DFT results

1. amorphous mixed oxide of indium, gallium and zinc in the atomic proportions 3:2:1, O atom (bonded to 2 In and 1 Ga; 3.28 Å from the defect) at an O vacancy (charge +2; the missing O was bonded to 2 In, 1 Ga and 1 Zn; nearest metals In at 2.5 Å, Zn at 2.5 Å, In at 2.6 Å, Ga at 3.1 Å and Ga at 3.1 Å): DFT-r2SCAN (remark: such values missed their lab check; a learned potential made the glass) quadrupole coupling C_Q of ¹⁷O 4.29 MHz, field-gradient asymmetry η 0.37
2. amorphous In-Zn oxide (In:Zn = 1:5), O atom (bonded to 4 Zn; to 5 Zn without the defect; 3.78 Å from the defect) at interstitial H (charge -1; as a hydroxyl; nearest metals Zn at 2.4 Å, Zn at 2.4 Å, Zn at 2.4 Å, Zn at 2.6 Å and Zn at 2.7 Å): LAK on r²SCAN geometries (remark: such values missed their lab check; a learned potential made the glass; metals trap two of the electrons, and in HSE06 such forms are almost never as stable as charge +1; includes a lasting rearrangement of the glass) quadrupole coupling C_Q of ¹⁷O 3.45 MHz
3. amorphous In-Ga-Zn oxide (In:Ga:Zn = 2:3:1), O atom (bonded to 2 Ga; to 1 In and 2 Ga without the defect; 2.96 Å from the defect) at interstitial H (charge -1; as a hydroxyl; nearest metals Ga at 2.5 Å, In at 2.7 Å, Ga at 2.9 Å, In at 2.9 Å and Ga at 3.1 Å): LAK on r²SCAN geometries (remark: such values missed their lab check; a learned potential made the glass; metals trap two of the electrons, and in HSE06 such forms are almost never as stable as charge +1) quadrupole coupling C_Q of ¹⁷O 4.43 MHz
4. amorphous mixed oxide of indium, gallium and zinc in the atomic proportions 2:1:2, O atom (bonded to 3 In and 1 Zn at 1.94 to 2.28 Å), defect-free, quenched sample 6: HSE06 on r²SCAN geometries (remark: such values missed their lab check; a learned potential made the glass) quadrupole coupling C_Q of ¹⁷O -2.34 MHz